DFT results

HISS run on Mg4ZnSn3 (P4/mmm), (110) surface, 6.8 Å film (remark: doubtful: it includes the strain energy of another functional's geometry) finished: surface energy = 0.57 J/m²